Computed values

Calculations on a gold interstitial in 3C-SiC (F-43m) (q = +1, defect density 1×10²⁰ cm⁻³, without phonon-carrier scattering) with HSE06 (partly with r2SCAN force constants) + T-matrix and Boltzmann transport (remark: the same calculation in r2SCAN missed its lab check on dopants that give free carriers; the defect's scattering is probably a little low; from a small supercell, whose images affect the defect strongly) yield a lattice thermal conductivity at 300 K with defect scattering from force-constant changes only (defect mass neglected) of 276 W/(m K).